At the HSE06 on r2SCAN geometries level, a Ga atom (bonded to 4 O; 3.37 Å from the defect) at an O vacancy holding one H (charge -1; as H on metal; the missing O was bonded to 2 In and 2 Zn; nearest metals Zn at 2.1 Å, In at 2.2 Å, In at 2.3 Å, Zn at 2.3 Å and Ga at 3.4 Å) in amorphous InGaZnO₄ with a low mass density of 5.24 g cm⁻³ (remark: such values missed their lab check; a learned potential made the glass; it may ionize in a larger cell; metals trap two of the electrons, and in HSE06 such forms are almost never as stable as charge +1) shows a quadrupole coupling C_Q of ⁷¹Ga of 17.6 MHz.